Computed values

indium phosphide, oxygen-beryllium pair (O(P)–Be(In)), charge +2, Cs symmetry, local vibrational mode: the 3rd highest of 8 found about its light atoms, an asymmetric P-Be-P stretch | DFT (r2SCAN) | mode kinetic energy fraction on the defect Be: 0.82 | greater of the fractional contributions to the mode kinetic energy from the 2 P neighbours 2.16 Å away from the Be of the defect: 0.09 | fraction of the mode's kinetic energy on a P atom 2.16 Å from the defect's Be atom (smaller fraction of 2 such atoms): 0.09 | angle between ⟨110⟩ and the displacement of the defect Be atom: 0 degrees
gallium phosphide, substitutional oxygen on the phosphorus site (O(P)), charge +1, C3v symmetry, local vibrational mode: the 2nd highest of 2 found about its light atoms, in a phonon gap | DFT (r2SCAN) | mode kinetic energy fraction on the defect O: 0.63 | maximum kinetic energy distribution (KED) fraction among the 3 gallium atoms 2.03 Å from the defect's oxygen: 0.06 | 2nd highest kinetic energy distribution (KED) fraction among the 3 gallium atoms 2.03 Å from the defect's oxygen: 0.06 | kinetic energy fraction of the mode localised on the 3rd largest contributor of the 3 Ga neighbours at 2.03 Å from the defect O: 0.06 | angle between ⟨111⟩ and the displacement of the defect O atom: 0 degrees
hafnon (hafnium silicate), hydrogen-lanthanum pair (H(i)–La(Hf)), charge 0, C1 symmetry, local vibrational mode: the 4th highest of 4, a bend or wag of H across its bond to O, in a phonon gap | DFT (r2SCAN) | mode kinetic energy fraction on the defect H: 0.53 | mode kinetic energy fraction on O at 0.99 Å from the defect's H: 0.22 | kinetic energy fraction of the mode localized on a Si atom near the defect: 0.12 | vibration angle of the defect's H atom with respect to the c-axis: 24 degrees
3C-silicon carbide, hydrogen-boron pair (H(i)–B(Si)), 3C polytype, charge 0, C3v symmetry, local vibrational mode: the highest of 2, mainly a stretch of C-H | DFT (r2SCAN) | mode kinetic energy fraction on the defect H: 0.94 | fraction of the mode's kinetic energy on a C atom 1.09 Å from the defect's H atom: 0.06 | angle between ⟨111⟩ and the displacement of the defect H atom: 0 degrees